With hybrid DFT (HSE06), we obtain for Rb2O8IBr (I-4m2, No. 119) (at a pressure of 5 GPa) a cell volume per atom of 17 Å3/atom. Calculations on NpPd2Ge2 (I4/mmm, No. 139) with MACE-MPA-0 (machine-learned potential) yield an E_form of -0.5 eV per atom.